formula	space group	system	method	remark	result
HfFe2Pd9	P4/mmm	ε_biax = +1% in the (110) plane	r2SCAN	-	N(E) within ~0.4 eV of E_F 0.618 states/eV per atom; spin polarization near E_F -29.90 %; largest single-site spin moment (m_max) 3.560 Bohr magnetons
VPb2	Fddd	lattice parameters set to TaPb2 values	PBEsol	-	N(E) within ~0.4 eV of E_F 0.909 states/eV per atom; spin polarization near E_F 2.99 %; largest single-site spin moment (m_max) 0.115 Bohr magnetons
WTiSSe3	C2/m	at p = 0.5 GPa	GFN1-xTB (tight binding)	-	N(E) within ~0.4 eV of E_F 0.769 states/eV per atom
BaPt4O8	R-3m	-	AM05	doubtful: a missing or small moment may come from starting with too little spin, or none	N(E) within ~0.4 eV of E_F 0.671 states/eV per atom
TaMnRh2	P4/mmm	-	LDA	-	N(E) within ~0.4 eV of E_F 0.942 states/eV per atom; spin polarization near E_F 21.75 %; largest single-site spin moment (m_max) 3.270 Bohr magnetons
Cd3Dy	I4/mmm	uniaxial strain ε = -1.2% along [110]	PBEsol	-	N(E) within ~0.4 eV of E_F 1.403 states/eV per atom; E_strained − E_unstrained -16.21 meV/atom; uniaxial tensile stress (negative in compression) -0.316 GPa
MnNi5Al	P4/mmm	-	HSE12	not the ground state; doubtful: it relaxed to a cell whose proportions differ from the given one's by over 8%	N(E) within ~0.4 eV of E_F 0.305 states/eV per atom; spin polarization near E_F -28.72 %; largest single-site spin moment (m_max) 4.454 Bohr magnetons
NaRuFeP2	C2	-	WC	-	N(E) within ~0.4 eV of E_F 0.526 states/eV per atom
NbGe7C8	P3m1	on the lattice of NbSi7C8	LDA	-	N(E) within ~0.4 eV of E_F 0.118 states/eV per atom
BaIr2In9	P6/mmm	-	PBEsol	-	N(E) within ~0.4 eV of E_F 0.267 states/eV per atom
CoNi3Si8	Cmmm	ε_biax = +2.25% in the (010) plane	vdW-DF	-	N(E) within ~0.4 eV of E_F 0.260 states/eV per atom; E_strained − E_unstrained 6.194 meV/atom; average in-plane stress (tensile positive) 3.158 GPa
Sb3Te4	P6_3/m	-	HSEsol	-	N(E) within ~0.4 eV of E_F 0.432 states/eV per atom
Al8SiCN4S2	Amm2	-	MS0	-	N(E) within ~0.4 eV of E_F 0.098 states/eV per atom
La2Pd2ZnCd	P-3m1	-	HSE06	-	N(E) within ~0.4 eV of E_F 0.610 states/eV per atom
In7NSb6	R3m	-	optB88-vdW	-	N(E) within ~0.4 eV of E_F 0.151 states/eV per atom
K2ZrTaN6	P4/mmm	P4/mmm site ordering, fraction of unlike pairs = 33%	optB88-vdW	-	N(E) within ~0.4 eV of E_F 1.013 states/eV per atom